PBE gives Pd₄Ge₂Si₃ (Amm2) an electronic density of states near the Fermi level (within about 0.2 eV) of 0.358 states/eV per atom. PBEsol predicts that Ir₂Co₃Ni (C2/m) (+1.2% uniaxial strain along [001]) has an electronic density of states near the Fermi level (within about 0.2 eV) of 1.337 states/eV per atom, an electron spin polarization in an energy window around E_F of -15.86 %, a largest atomic spin magnetic moment of 1.583 Bohr magnetons, a total energy per atom referenced to zero strain of 1.720 meV atom⁻¹ and an axial stress under uniaxial loading (tensile positive) of 3.833 GPa.